First-principles data

Calculations on the ionization equilibrium [Co(H₃SiO₄)(H₂O)₅]⁺ ⇌ H⁺ + [Co(H₃SiO₄)(OH)(H₂O)₄] in aqueous media (ligand, in any protonation state: silicate) with ωB97M-V/SMD//B3LYP-D4 with 12 explicit outer waters (remark: this method missed its lab check; the method's mean absolute error on like measurements is 1.6 log units) yield a pKa at 25 °C of 9.3 and a standard Gibbs energy of reaction at 25 °C of 52.8 kJ/mol.
Calculations on the deprotonation of aqueous [Ga(NH₂OH)(H₂O)₅]³⁺ to give [Ga(NH₂OH)(OH)(H₂O)₄]²⁺ and H⁺ (ligand, in any protonation state: hydroxylamine) with r2SCAN-D4/SMD//B3LYP-D4 with no outer waters and a literature proton hydration energy (remark: the same calculation in ωB97M-V/SMD missed its lab check; the method's mean absolute error on like measurements is 4.0 log units) yield a pKa at 25 °C of -3.5.
With ωB97M-V/SMD//B3LYP-D4 with 12 explicit outer waters plus a DLPNO-CCSD(T) correction found without them, we obtain for the aqueous protolytic equilibrium [Al(HSO₄)(H₂O)₅]²⁺ ⇄ [Al(SO₄)(H₂O)₅]⁺ + H⁺ (ligand, in any protonation state: sulfate) (remark: the same calculation in ωB97M-V/SMD missed its lab check; the method's mean absolute error on like measurements is 1.9 log units; a species often fell apart among outer waters) a pKa at 25 °C of -2.8.
With PBE0-D3(BJ)/SMD//B3LYP-D4 with 12 explicit outer waters, we obtain for the acid ionization of [CuF₂(H₂O)₄] to [CuF₂(OH)(H₂O)₂]⁻ and H⁺ with loss of H₂O in aqueous solution (remark: the same calculation in ωB97M-V/SMD missed its lab check; the method's mean absolute error on like measurements is 2.2 log units; a structure keeps a stray imaginary mode) a pKa at 25 °C of 5.2.
With PBE0-D3(BJ)/SMD//B3LYP-D4 with 12 explicit outer waters, we obtain for the aqueous equilibrium [Ce(NH3)(H2O)8]⁴⁺ ⇌ [Ce(NH3)(OH)(H2O)7]³⁺ + H⁺ (remark: the same calculation in ωB97M-V/SMD missed its lab check; the method's mean absolute error on like measurements is 2.2 log units) a pKa at 25 °C of -4.1.
With ωB97M-V/C-PCM//B3LYP-D4 with no outer waters and a literature proton hydration energy, we obtain for the acid ionization of [ReO₃F(H₂O)₂] to [ReO₃F(OH)]⁻ and H⁺ with loss of H₂O in aqueous solution (remark: the same calculation in ωB97M-V/SMD missed its lab check) a pKa at 25 °C of -2.8.
Calculations on the loss of H⁺ from [MoO₃(OH)]⁻ to give [MoO₄]²⁻ in aqueous solution with r2SCAN-D4/SMD//B3LYP-D4 with no outer waters and a literature proton hydration energy (remark: the same calculation in ωB97M-V/SMD missed its lab check; the method's mean absolute error on like measurements is 4.0 log units) yield a pKa at 25 °C of 10.0.
Calculations on the aqueous equilibrium [Ru(NH3)(H2O)5]²⁺ ⇌ [Ru(NH3)(OH)(H2O)4]⁺ + H⁺ with ωB97M-V/SMD//B3LYP-D4 with 12 explicit outer waters (remark: this method missed its lab check; the method's mean absolute error on like measurements is 1.6 log units) yield a pKa at 25 °C of 8.9 and a standard Gibbs energy of reaction at 25 °C of 50.7 kJ/mol.
Calculations on the aqueous equilibrium [NbOF3(H2O)2] ⇌ [NbOF3(OH)(H2O)]⁻ + H⁺ with PBE0-D3(BJ)/SMD//B3LYP-D4 with no outer waters and a literature proton hydration energy (remark: the same calculation in ωB97M-V/SMD missed its lab check; the method's mean absolute error on like measurements is 4.1 log units) yield a pKa at 25 °C of 1.4.
With PBE0-D3(BJ)/SMD//B3LYP-D4 with 12 explicit outer waters, we obtain for the aqueous equilibrium C6H9N3O2 ⇌ C6H8N3O2⁻ + H⁺ (ligand, in any protonation state: L-histidinate) (remark: the method's mean absolute error on like measurements is 1.6 log units) a pKa at 25 °C of 8.8.
Calculations on the loss of H⁺ from the neutral complex [AuCl₃(H₂O)] to give [AuCl₃(OH)]⁻ in water with r2SCAN-D4/SMD//B3LYP-D4 with 12 explicit outer waters (remark: the same calculation in ωB97M-V/SMD missed its lab check; the method's mean absolute error on like measurements is 2.6 log units) yield a pKa at 25 °C of -0.7.
With ωB97M-V/SMD//B3LYP-D4 with no outer waters and a literature proton hydration energy, we obtain for the loss of H⁺ from the neutral complex [GeF(OH)₃(H₂O)] to give [GeF(OH)₄]⁻ in water (remark: this method missed its lab check; the method's mean absolute error on like measurements is 4.1 log units) a pKa at 25 °C of 2.8 and a standard Gibbs energy of reaction at 25 °C of 16.0 kJ/mol.
Calculations on the aqueous equilibrium [SiF(OH)4]⁻ ⇌ [SiO2F(OH)]²⁻ + H2O + H⁺ with ωB97M-V/SMD//B3LYP-D4 with 12 explicit outer waters (remark: this method missed its lab check; the method's mean absolute error on like measurements is 1.6 log units) yield a pKa at 25 °C of 11.0 and a standard Gibbs energy of reaction at 25 °C of 63.0 kJ/mol.
With r2SCAN-D4/SMD//B3LYP-D4 with no outer waters and a literature proton hydration energy, we obtain for the ionization equilibrium C₅H₉NO₂ ⇌ H⁺ + C₅H₈NO₂⁻ (aqueous) (ligand, in any protonation state: L-prolinate) (remark: the same calculation in ωB97M-V/SMD missed its lab check; the method's mean absolute error on like measurements is 3.4 log units) a pKa at 25 °C of 13.1.
With r2SCAN-D4/SMD//B3LYP-D4 with 12 explicit outer waters, we obtain for the formation of [SbCl₃(OH)₂]²⁻ and H⁺ from [SbCl₃(OH)]⁻ and H₂O in water (remark: the same calculation in ωB97M-V/SMD missed its lab check; the method's mean absolute error on like measurements is 2.6 log units; a species often fell apart among outer waters) a pKa at 25 °C of 1.3.
With DLPNO-CCSD(T)/CBS//B3LYP-D4 plus ωB97M-V/SMD solvation with no outer waters and a literature proton hydration energy, we obtain for the loss of H⁺ from the neutral complex [WO(C₆H₄O₂)(OH)₂(H₂O)] to give [WO₂(C₆H₄O₂)(OH)(H₂O)]⁻ in water (ligand, in any protonation state: catecholate) (remark: the same calculation in ωB97M-V/SMD missed its lab check; the method's mean absolute error on like measurements is 4.4 log units) a pKa at 25 °C of -1.1.
Calculations on the ionization equilibrium [PtCl(H₂O)₃]⁺ ⇌ H⁺ + [PtCl(OH)(H₂O)₂] in aqueous media with ωB97M-V/C-PCM//B3LYP-D4 with no outer waters and a literature proton hydration energy (remark: the same calculation in ωB97M-V/SMD missed its lab check) yield a pKa at 25 °C of -3.1.
With ωB97M-V/SMD//B3LYP-D4 with 12 explicit outer waters, we obtain for the aqueous equilibrium [Co(C3H4N2)(H2O)5]²⁺ ⇌ [Co(C3H4N2)(OH)(H2O)4]⁺ + H⁺ (ligand, in any protonation state: imidazole) (remark: this method missed its lab check; the method's mean absolute error on like measurements is 1.6 log units) a pKa at 25 °C of 9.3 and a standard Gibbs energy of reaction at 25 °C of 53.0 kJ/mol.
With LC-ωPBE-D3(BJ)/SMD//B3LYP-D4 with no outer waters and a literature proton hydration energy, we obtain for the aqueous equilibrium [Mg(HO2)(H2O)5]⁺ ⇌ [Mg(HO2)(OH)(H2O)3] + H2O + H⁺ (ligand, in any protonation state: peroxide) (remark: the same calculation in ωB97M-V/SMD missed its lab check; the method's mean absolute error on like measurements is 4.1 log units) a pKa at 25 °C of 14.3.
Calculations on the aqueous equilibrium [ZnCl2(H2O)2] ⇌ [ZnCl2(OH)(H2O)]⁻ + H⁺ with ωB97M-V/SMD//B3LYP-D4 with no outer waters and a literature proton hydration energy (remark: this method missed its lab check; the method's mean absolute error on like measurements is 4.1 log units) yield a pKa at 25 °C of 7.2 and a standard Gibbs energy of reaction at 25 °C of 40.9 kJ/mol.
Calculations on the loss of H⁺ from [NiF₃(H₂O)₃]⁻ to give [NiF₃(OH)(H₂O)₂]²⁻ in aqueous solution with ωB97M-V/SMD//B3LYP-D4 with no outer waters and a literature proton hydration energy (remark: this method missed its lab check; the method's mean absolute error on like measurements is 4.1 log units; a species may have a lower form) yield a pKa at 25 °C of 16.0 and a standard Gibbs energy of reaction at 25 °C of 91.1 kJ/mol.
With PBE0-D3(BJ)/SMD//B3LYP-D4 with no outer waters and a literature proton hydration energy, we obtain for the aqueous protolytic equilibrium [Cd(NH₂OH)(H₂O)₅]²⁺ ⇄ [Cd(NH₂OH)(OH)(H₂O)₄]⁺ + H⁺ (ligand, in any protonation state: hydroxylamine) (remark: the same calculation in ωB97M-V/SMD missed its lab check; the method's mean absolute error on like measurements is 4.1 log units) a pKa at 25 °C of 8.3.
Calculations on the formation of [Ge(C₆H₄O₂)(OH)₄]²⁻ and H⁺ from [Ge(C₆H₄O₂)(OH)₃]⁻ and H₂O in water (ligand, in any protonation state: catecholate) with DLPNO-CCSD(T)/CBS//B3LYP-D4 plus ωB97M-V/SMD solvation with no outer waters and a literature proton hydration energy (remark: the same calculation in ωB97M-V/SMD missed its lab check; the method's mean absolute error on like measurements is 4.4 log units) yield a pKa at 25 °C of 19.2.
With PBE0-D3(BJ)/SMD//B3LYP-D4 with 12 explicit outer waters, we obtain for the aqueous protolytic equilibrium [Ti(H₃SiO₄)(OH)(H₂O)₄]²⁺ ⇄ [Ti(H₃SiO₄)(OH)₂(H₂O)₃]⁺ + H⁺ (ligand, in any protonation state: silicate) (remark: the same calculation in ωB97M-V/SMD missed its lab check; the method's mean absolute error on like measurements is 2.2 log units) a pKa at 25 °C of 1.4.